Computed values

Task: estimate the HSE06 ΔSCF on r²SCAN+rVV10 geometries result for a surface N atom (bonded to Si, and to Ta of the adsorbate; accepting an H bond from N; level with the adsorbate-free surface's top heavy atom) beside the adsorbed product of the step N-H* + TaCl5 → N-TaCl4* + HCl on β-Si3N4(0001) surface with 6.0 NH2 and 6.0 NH groups per nm² (coverage 0.67 per nm²) (remark: its lab check passed, but had no case like this; the product may have lower forms).
Answer: core-level N 1s binding energy (from the vacuum level of the adsorbate-free surface, calibrated to one measured line) 400.47 eV and core-level N 1s binding-energy shift (relative to the substrate's own line) 0.03 eV

Q: What does HISS give for the N(O)-Zn(Ga) complex in InGaZnO4 in P2/m, #10 (with its cations ordered, on the O site with 2 Ga + 2 Zn neighbours at a mean 1.99 Å, net spin 2 μB at charge 0 and 1 μB at charge -1, in a metastable form at charge -1) (remark: one charge is never the lowest (negative U); the pair isn't bound at some charges; such barriers missed their lab check, and real ones can be far lower)?
A: The classical capture barrier from the configuration-coordinate curves (electron capture at charge 0) is 0.28 eV, the Marcus capture barrier (electron capture at charge 0) is 0.39 eV, the classical capture barrier from the configuration-coordinate curves (hole capture at charge -1) is 0.25 eV and the Marcus capture barrier (hole capture at charge -1) is 0.13 eV.

Task: estimate the CCSD(T) with measured sublimation enthalpies result for the reaction MoCp2Cl2(g) + 2 CH3CH2OH(g) → Mo(s) + 2 CpH(g) + 2 CH3CHO(g) + 2 HCl(g).
Answer: reaction enthalpy at 298 K 2.27 eV

Task: estimate the GGA-PBEsol result for the band of the Hf-H stretch of HfH bonded to two Cl and two O (one mode per cell) at the reacting site after the step O-HfCl3* + H2 → O-HfHCl2* + HCl (earlier: HfCl4 binds at O-H and loses Cl as HCl) on α-cristobalite SiO2(101) with 4.9 single silanols per nm² (1.6 nm² cell) (remark: such values missed their lab check in r2SCAN+rVV10; the product may have lower forms).
Answer: harmonic wavenumber 1584 cm-1

Q: What does DD-RSH-CAM give for Co(i) in GaAlSb2 in P-4m2, #115 (an ordered alloy) (remark: a lower state may be missing; a further charge may be stable; this method missed its lab check)?
A: The lowest stable charge is 0.00 e.

Task: estimate the HSE06 on r²SCAN geometries result for an O atom (bonded to 1 In and 2 Ga at 1.82 to 2.18 Å) in amorphous InGaO_x (In/Ga = 1/2) (defect-free, quenched sample 8) (remark: such values missed their lab check; a learned potential made the glass).
Answer: quadrupole coupling C_Q of ¹⁷O 6.29 MHz

Q: What does r²SCAN give for boron trapped by the titanium vacancy in Ti2AlN in P6_3/mmc, #194 (B next to 4 Al and 5 Ti, one Al atom moved from its own site to a site of Ti)?
A: The vibrational energy ħω of B in the fixed host (lowest of three modes) is 28 meV, the vibrational energy ħω of B in the fixed host (middle of three modes) is 32 meV and the vibrational energy ħω of B in the fixed host (highest of three modes) is 34 meV.

Task: estimate the DFT-LDA result for an SnS-type monolayer of PbSnTe2 (Sn and Te above, Pb and Te below) (in a form with no polar shift, on its own relaxed lattice) (remark: not checked against measurements; it has no polar well).
Answer: energy relative to the polar form 0.01 meV per 4-atom cell

Q: What does PBE0-D3(BJ) on r²SCAN+rVV10 geometries give for one N2 molecule in amorphous HfAl2O5 (at one cell's bottleneck, in a ring of 4 Al, 1 Hf and 5 O atoms, centred 1.92 Å from the nearest atom of the undisturbed glass, closest contact N to Hf 2.29 Å) (remark: not checked against measurements; a learned potential made the glass; for the intact gas, which may also react with the glass; counted from a lower form of the glass)?
A: The barrier to diffusion (highest point of the easiest path through the glass, relative to the lowest site) is 2.34 eV.

Q: What does HSE06 on r²SCAN geometries give for a-SiO2 with one OH per six Si and one extra Sn atom (charge 0, mean over cells' lowest sites) (remark: not checked against measurements; the glass is a bond-switching model)?
A: The solution energy (against a free Sn atom) is -1.80 eV.

Task: estimate the r²SCAN ΔSCF on r²SCAN+rVV10 geometries result for a Br atom (in Br3Si; bonded to Si, and to Ti of the surface; one of 2 alike) of reacted SiBr4 (split into Br3Si (on Ti) and Br (on Ti)) on clean TiN(100) (coverage 0.86 per nm²) (remark: its lab check passed, but had no case like this; other products may be lower).
Answer: core-level Br 3d5/2 binding energy (from the Fermi level, calibrated to one measured line) 69.92 eV

Task: estimate the ωB97M-V/C-PCM//B3LYP-D4 result for the oxidative reaction of the ClO⁻ ion with the Ge–Ge linkage of GeH(GeH3)2–GeH3 (a molecular model of germanium) in aqueous medium (3 further explicit waters, etchant at 1 mol/L, one-step oxidation) (remark: this method missed its lab check).
Answer: Gibbs energy of the reactant complex relative to the separated reactants (25 °C) 40.5 kJ/mol, Gibbs energy of the transition state relative to the separated reactants (2 Ge-O bonds form, Ge-Ge breaks and O-Cl breaks, 25 °C) 117.7 kJ/mol and Gibbs energy of the product complex relative to the separated reactants (25 °C) -291.2 kJ/mol

Q: What does r²SCAN+rVV10 on r²SCAN geometries give for H-free amorphous silicon oxycarbide (9% C) with one extra Ir atom (charge 0, mean over cells' lowest sites) (remark: not checked against measurements; the glass is a bond-switching model; the glass settled further in some cells)?
A: The solution energy (against bulk Ir) is 3.73 eV and the solution energy (against a free Ir atom) is -3.85 eV.

Task: estimate the HSE06 ΔSCF on r²SCAN+rVV10 geometries result for a surface Si atom (bonded to N and 2 Si, and to N of the adsorbate; 1.2 Å below the adsorbate-free surface's top heavy atom) beside reacted NF3 (split into N (on Si) and 3 × F (on Si)) on Si(100)-(2×1), with one NH2 and one H on each dimer, and every NH2 on the same side of the row (coverage 0.85 per nm²) (remark: other products may be lower).
Answer: core-level Si 2p3/2 binding energy (from the vacuum level of the adsorbate-free surface, calibrated to one measured line) 104.59 eV and core-level Si 2p3/2 binding-energy shift (relative to the substrate's own line) 1.24 eV

Q: What does LAK on r²SCAN geometries give for an O atom (bonded to 2 Ga and 2 Zn; 3.45 Å from the defect) at an O vacancy holding two H (charge +2; as one H on metal and a hydroxyl; the missing O was bonded to 2 In and 1 Zn; nearest metals In at 1.8 Å, Zn at 2.5 Å, Zn at 2.7 Å, In at 2.8 Å and Zn at 3.2 Å) in amorphous In-Ga-Zn oxide (In:Ga:Zn = 2:1:2) (remark: such values missed their lab check; a learned potential made the glass; the structure isn't a minimum in HSE06; includes a lasting rearrangement of the glass)?
A: The quadrupole coupling C_Q of ¹⁷O is -3.00 MHz.

Task: estimate the r²SCAN result for an interfacial Ge dangling bond (Si₂Ge back-bonds) at SiO2 on unstrained Si0.5Ge0.5(001) (0.5 Å into the Si0.5Ge0.5 from interface 2, total charge +1, reaction: Ge-H + H in a bond of the channel → bare Ge + H2) (remark: one path at one site in one model; the reactants have a lower arrangement; only H's modes are counted; the same calculation in HSE06 missed its lab check).
Answer: zero-point correction to the forward barrier (with hydrogen) -0.058 eV, zero-point correction to the forward barrier (with deuterium) -0.041 eV, zero-point correction to the reverse barrier (with hydrogen) -0.004 eV, zero-point correction to the reverse barrier (with deuterium) -0.003 eV, zero-point correction to the reaction energy (with hydrogen) -0.054 eV and zero-point correction to the reaction energy (with deuterium) -0.038 eV

Q: What does PBEsol at r²SCAN's lattice give for Si(i) in 3C-SiC (3C polytype, charge +2, Td symmetry, atom: the defect's Si, with 4 C and 6 Si as neighbours) (remark: the ground state's spin is unsure; another spin is lower in r2SCAN)?
A: The single-atom (Einstein) wavenumber (stiffest axis, with all other atoms held) is 527 cm-1.

Task: estimate the HSE result for Ru(i) in InAl3P4 in P-43m, #215 (an ordered alloy) (remark: a lower state may be missing; this method missed its lab check on levels).
Answer: zero phonon line (hole capture at charge 0) 1.25 eV, relaxation energy (hole capture at charge 0) 0.25 eV, mean phonon energy (hole capture at charge 0) 35 meV, lower bound on the Huang Rhys factor (hole capture at charge 0) 7.3, classical barrier to nonradiative capture (hole capture at charge 0) 0.97 eV and emission peak if radiative (hole capture at charge 0) 0.99 eV

Q: What does r²SCAN give for interstitial O next to interstitial O in HfO2 in Pca21 (charge 0, at a 3-fold site of O, C1 symmetry, atom: one of the defect's two O, with 1 O and 3 Hf as neighbours)?
A: The single-atom (Einstein) wavenumber (stiffest axis, with all other atoms held) is 710 cm-1, the single-atom (Einstein) wavenumber (middle axis, with all other atoms held) is 572 cm-1 and the single-atom (Einstein) wavenumber (softest axis, with all other atoms held) is 283 cm-1.

Task: estimate the HSE result for Co(Al) in wurtzite AlN in P6_3mc, #186 (charge +1, spin 5/2, about C3v symmetry, nucleus: N with 4 Al at 1.88 to 1.91 Å, 3.08 Å from the atom with the most spin).
Answer: principal ¹⁴N hyperfine value (smallest in size) -0.08 MHz, principal ¹⁴N hyperfine value (middle in size) -0.51 MHz, principal ¹⁴N hyperfine value (largest in size) -0.51 MHz and core-polarization part of the isotropic ¹⁴N hyperfine coupling -0.05 MHz

Task: estimate the BEEF-vdW on rev-vdW-DF2 geometries result for an ordered monolayer of the phosphonic acid C11H25O4P (R-PO(OH)2 → RPO3H* + ½ H2, R = 11-hydroxyundecyl) on bare RuAl(110) (remark: this kind of calculation missed its lab check; r2SCAN+rVV10's magnetism here may be an artefact).
Answer: packing density with the lowest energy per molecule (out of 3.19 and 3.99) 3.19 molecules/nm²

Task: estimate the LDA on r²SCAN+rVV10 geometries result for a wurtzite AlN(0001) capacitor with short-circuited Pt(111) electrodes (8 cation planes thick, fcc Pt strained to fit the film, abrupt single-domain model, with 1/3 N added for each outermost cation at its top interface, polarized away from the top interface) (remark: not checked against measurements; an electrode reconstructed).
Answer: out-of-plane electric field in the film (negative if it opposes the polarization) 4.8 MV/cm

Task: estimate the r²SCAN+rVV10 result for a freestanding (0001)-oriented film of wurtzite ZnO (P63mc, 7 cation layers thick) (2×2 cell, with 2 × (OH⁻ added on the positive face and H⁺ added on the negative face), doped with 1 Ca for Zn per 36 Å² cell, dopants in the middle layers) (remark: not checked against measurements; sensitive to the arrangement of H; the k-mesh can miss a band edge).
Answer: ionisation energy (polarization's positive face) 4.27 eV, ionisation energy (polarization's negative face) 4.88 eV, electron affinity (polarization's positive face) 2.87 eV, electron affinity (polarization's negative face) 3.48 eV and computed band gap (counting any surface states) 1.4 eV

Q: What does HSE06 on r²SCAN geometries give for an O atom (bonded to 2 Ga and 1 Zn at 1.82 to 1.93 Å) (the higher in coupling of 2 such) in amorphous In-Ga-Zn oxide (In:Ga:Zn = 1:2:1) (defect-free, quenched sample 7) (remark: such values missed their lab check; a learned potential made the glass)?
A: The quadrupole coupling C_Q of ¹⁷O is 5.61 MHz.